DFT results

Formula; Case; Theory; Remark; Length of the shortest oxygen–hydrogen bond [Å]; Longest O–H bond length [Å]; O–Al bond length [Å]; H-bond distance between its own H and the accepting O atom [Å]
(3OH + H2O)/AlN(0001) with one adsorbate on each top-layer Al; "surface O atom (bonded to 2 H and Al; donating an H bond to O; level with the adsorbate-free surface's top heavy atom) beside intact adsorbed SiH2Cl2, coverage 1.00 per nm²"; r2SCAN+rVV10; "the slab has an unscreened polarization field; the surface is metastable, as it has a lower form; at best metastable, as a reacted form is lower; a bond of the surface opens"; 0.98; 1.04; 1.83; 1.50